Calculated properties

compound, system, functional, remark, result
amorphous In-Ga-Zn-O (In:Ga:Zn = 1:3:6), "Ga atom (bonded to 4 O; 3.79 Å from the defect) at an O vacancy (charge +2; the missing O was bonded to 2 Ga and 1 Zn; nearest metals Ga at 1.8 Å, Zn at 1.9 Å, Ga at 2.7 Å, In at 3.1 Å and Zn at 3.1 Å)", LAK on r2SCAN geometries, such values missed their lab check; a learned potential made the glass, nuclear quadrupole coupling constant C_Q of ⁷¹Ga -15.7 MHz
a-In-Ga-O (cation ratio In:Ga = 1:5), "Ga atom (bonded to 4 O; 3.32 Å from the defect) at an O vacancy holding one H (charge -1; as H on metal; the missing O was bonded to 1 In and 2 Ga; nearest metals Ga at 1.8 Å, In at 2.1 Å, Ga at 2.1 Å, Ga at 3.4 Å and Ga at 3.6 Å)", r2SCAN, "such values missed their lab check; a learned potential made the glass; metals trap two of the electrons, and in HSE06 such forms are almost never as stable as charge +1", nuclear quadrupole coupling constant C_Q of ⁷¹Ga -17.2 MHz; EFG asymmetry parameter η 0.70
a-Ga-Zn-O (cation ratio Ga:Zn = 1:1), "Ga atom (bonded to 4 O; 3.05 Å from the defect) at an O vacancy (charge +2; the missing O was bonded to 2 Ga and 1 Zn; nearest metals Ga at 3.0 Å, Zn at 3.0 Å, Ga at 3.0 Å, Ga at 3.0 Å and Ga at 3.7 Å)", LAK on r2SCAN geometries, "such values missed their lab check; a learned potential made the glass; includes a lasting rearrangement of the glass; the sign means little, as η is near 1", nuclear quadrupole coupling constant C_Q of ⁷¹Ga 24.7 MHz
amorphous In-Ga-Zn-O (In:Ga:Zn = 3:2:1), "Ga atom (bonded to 4 O; 3.32 Å from the defect) at an O vacancy holding one H (charge -1; as H on metal; the missing O was bonded to 2 In, 1 Ga and 1 Zn; nearest metals Zn at 1.8 Å, Ga at 2.0 Å, In at 2.2 Å, In at 2.6 Å and In at 3.3 Å)", r2SCAN, "such values missed their lab check; a learned potential made the glass; it may ionize in a larger cell; metals trap two of the electrons, and in HSE06 such forms are almost never as stable as charge +1; includes a lasting rearrangement of the glass; the sign means little, as η is near 1", nuclear quadrupole coupling constant C_Q of ⁷¹Ga -15.6 MHz; EFG asymmetry parameter η 0.98
a-Ga-Zn-O (cation ratio Ga:Zn = 5:1), "Ga atom (bonded to 4 O; 2.50 Å from the defect) at an O vacancy (charge +2; the missing O was bonded to 2 Ga and 1 Zn; nearest metals Ga at 1.8 Å, Zn at 2.4 Å, Ga at 2.5 Å, Ga at 3.2 Å and Ga at 3.5 Å)", LAK on r2SCAN geometries, such values missed their lab check; a learned potential made the glass, nuclear quadrupole coupling constant C_Q of ⁷¹Ga -22.1 MHz
a-In-Ga-O (cation ratio In:Ga = 2:1), "Ga atom (bonded to 4 O; 3.93 Å from the defect) at an O vacancy (charge +2; the missing O was bonded to 3 In and 1 Ga; nearest metals Ga at 1.8 Å, In at 2.1 Å, In at 2.1 Å, In at 2.6 Å and Ga at 3.8 Å)", HSE06 on r2SCAN geometries, such values missed their lab check; a learned potential made the glass; includes a lasting rearrangement of the glass, nuclear quadrupole coupling constant C_Q of ⁷¹Ga 27.7 MHz
amorphous In-Ga-Zn oxide (In:Ga:Zn = 1:1:2), "Ga atom (with a share of the trapped electrons; neighbours O at 1.84, 1.89 and 1.93 Å; nearest metal Ga at 2.44 Å; 1.74 Å from the defect) at an O vacancy holding one H (charge -1; as H on metal; the missing O was bonded to 2 Ga and 1 Zn; nearest metals Ga at 1.5 Å, Ga at 1.7 Å, Zn at 2.1 Å, Zn at 3.2 Å and Zn at 3.4 Å)", HSE06 on r2SCAN geometries, "such values missed their lab check; a learned potential made the glass; metals trap two of the electrons, and in HSE06 such forms are almost never as stable as charge +1; the sign means little, as η is near 1", nuclear quadrupole coupling constant C_Q of ⁷¹Ga 15.7 MHz; EFG asymmetry parameter η 0.86
a-Ga-Zn-O (cation ratio Ga:Zn = 2:1), "Ga atom (bonded to 4 O; 3.39 Å from the defect) at an O vacancy with one H 2.6 Å away (charge -1; as H on metal; the missing O was bonded to 3 Ga; the metals nearest to the vacant site are Ga at 1.4 Å, Ga at 1.6 Å, Ga at 2.2 Å, Ga at 3.4 Å and Zn at 3.4 Å)", LAK on r2SCAN geometries, such values missed their lab check; a learned potential made the glass; metals trap two of the electrons, nuclear quadrupole coupling constant C_Q of ⁷¹Ga 19.2 MHz
amorphous In-Ga-Zn-O (In:Ga:Zn = 1:4:1), "Ga atom (bonded to 4 O; 3.02 Å from the defect) at interstitial H (charge +1; as a hydroxyl; nearest metals Ga at 2.3 Å, Zn at 2.4 Å, Zn at 2.4 Å, Ga at 2.7 Å and Ga at 3.0 Å)", LAK on r2SCAN geometries, such values missed their lab check; a learned potential made the glass, nuclear quadrupole coupling constant C_Q of ⁷¹Ga -19.3 MHz
amorphous In-Ga-Zn oxide (In:Ga:Zn = 2:3:1), "Ga atom (bonded to 4 O; 3.43 Å from the defect) at an O vacancy (charge 0; the missing O was bonded to 1 In, 2 Ga and 1 Zn; nearest metals In at 1.6 Å, Ga at 1.7 Å, Ga at 2.3 Å, Zn at 2.8 Å and Ga at 3.4 Å)", LAK on r2SCAN geometries, such values missed their lab check; a learned potential made the glass, nuclear quadrupole coupling constant C_Q of ⁷¹Ga 17.2 MHz
a-In-Ga-O (cation ratio In:Ga = 3:1), "Ga atom (bonded to 5 O; 2.40 Å from the defect) at an O vacancy holding two H (charge +2; as one H on metal and a hydroxyl; the missing O was bonded to 3 In and 1 Ga; nearest metals Ga at 2.0 Å, In at 2.1 Å, In at 2.2 Å, In at 2.4 Å and In at 3.6 Å)", r2SCAN, such values missed their lab check; a learned potential made the glass, nuclear quadrupole coupling constant C_Q of ⁷¹Ga 11.3 MHz; EFG asymmetry parameter η 0.69
amorphous In-Ga-Zn-O (In:Ga:Zn = 2:1:3), "Ga atom (bonded to 5 O; 3.63 Å from the defect) at an O vacancy holding one H (charge +1; as H on metal; the missing O was bonded to 1 In and 2 Zn; nearest metals Zn at 1.8 Å, In at 2.0 Å, Zn at 2.6 Å, Zn at 3.4 Å and Zn at 3.4 Å)", LAK on r2SCAN geometries, such values missed their lab check; a learned potential made the glass, nuclear quadrupole coupling constant C_Q of ⁷¹Ga 15.7 MHz